When Mg2SnGeN4 (space group I-42m) (temperature: 300, mass of: Ge, mass: 28.1) is calculated with Boltzmann equation in r²SCAN, with Ge's mass set to 28.1, the coherence fraction κ_C/(κ_P + κ_C) at 300 K from r2SCAN BTE calculations with one element's mass modified is 0.27 %, the 4-phonon to total scattering rate ratio τ_4ph⁻¹/τ_tot⁻¹ for heat-carrying modes with one element's mass rescaled (phonon BTE, r2SCAN, 300 K) is 1.8 %, the mean free path above which phonons carry half of the heat at 300 K (Boltzmann transport equation, r²SCAN, altered mass for one element) is 242.8 nm, the lattice thermal conductivity along the a axis at 300 K from the Boltzmann transport equation in r2SCAN with the atomic mass of one element changed is 56.71 W/m-K, the phonon thermal conductivity along the b axis at T = 300 K from r²SCAN Boltzmann transport calculations with the mass of one atomic species modified is 56.71 W/m-K and the lattice thermal conductivity along the c axis at 300 K (BTE, r2SCAN, one element's mass modified) is 45.77 W/m-K.